Calculated properties

When a (101) slab of tetragonal SiS$_2$ in I$\bar{4}$2d (outermost layer half a layer of S, subsurface S and Si, from the bulk band edges) is calculated with r2SCAN meta-GGA, the electron affinity is 4.51 eV. When the (010) surface of brownmillerite Sr2In2O5 in Ima2 (ending in half a plane of O over O, from the bulk band edges) is calculated with r2SCAN meta-GGA, the electron affinity is 4.37 eV. When a (11$\bar{2}$0) slab of C$_2$H$_5$CuINS in P31c (outermost layer H, subsurface 2 H, from the bulk band edges) is calculated with HSE06 hybrid DFT, the electron affinity is 2.10 eV. We ran HSE06 hybrid DFT on the (001) surface of Ti3Ni4Sb4 in I-42m (ending in half a plane of Ni over TiSb2, from the bulk band edges) and found that its electron affinity is 3.98 eV. When a (101) slab of MnBaSbF in P4/nmm (outermost layer Ba, subsurface MnF, from the bulk band edges) is calculated with r2SCAN+rVV10, the electron affinity is 1.61 eV. When a (121) slab of ScGdS$_3$ in Pnma (outermost layer S, subsurface 2 S, from the bulk band edges) is calculated with r2SCAN meta-GGA, the electron affinity is 4.10 eV. We ran r2SCAN meta-GGA on a (01$\bar{1}$20) slab of Ga$_4$ZnAs$_4$S in R3m (outermost layer Ga4ZnAs4S, subsurface Ga4ZnAs4S, from the bulk band edges) and found that its electron affinity is 4.14 eV. We ran HSE06 hybrid DFT on a (100) slab of PdNa$_2$F$_4$ in P2$_1$/c (outermost layer Na, subsurface 2 F, from the bulk band edges) and found that its electron affinity is 2.40 eV. When a (10$\bar{1}$0) slab of AgLa$_3$SiS$_7$ in P6$_3$ (outermost layer half a layer of Ag, subsurface S, from the bulk band edges) is calculated with r2SCAN meta-GGA, the electron affinity is 2.84 eV. When a (001) slab of VUCsO$_6$ in P2$_1$/c (outermost layer O, subsurface O and U, from the bulk band edges) is calculated with r2SCAN meta-GGA, the electron affinity is 3.87 eV. When a (100) slab of KF·2H$_2$O in Pmc2$_1$ (outermost layer 0.5 F (out of FH$_2$O), subsurface H, from the bulk band edges) is calculated with r2SCAN+rVV10, the electron affinity is 1.42 eV. When a (100) slab of SnCaF$_6$ in Fm$\bar{3}$m (outermost layer F, subsurface CaSnF$_4$, from the bulk band edges) is calculated with r2SCAN meta-GGA, the electron affinity is 3.83 eV. We ran HSE06 hybrid DFT on a (110) slab of Ca$_5$Te$_3$O$_{14}$ in Cmce (outermost layer O, subsurface Ca, from the bulk band edges) and found that its electron affinity is 1.88 eV. When a (11$\bar{2}$0) slab of Ba$_{12}$Cl$_5$F$_{19}$ in P$\bar{6}$2m (outermost layer 2 F, subsurface 2 Cl, from the bulk band edges) is calculated with r2SCAN meta-GGA, the electron affinity is 0.90 eV. We ran HSE06 hybrid DFT on a (10$\bar{1}$0) slab of Mo$_2$K$_3$Br$_9$ in P6$_3$/m (outermost layer half a layer of KBr, subsurface Br, from the bulk band edges) and found that its electron affinity is 2.74 eV. We ran HSE06 hybrid DFT on a (110) slab of Sn$_7$TiO$_{16}$ in Immm (outermost layer 4 O, subsurface 4 Sn, from the bulk band edges) and found that its electron affinity is 5.87 eV.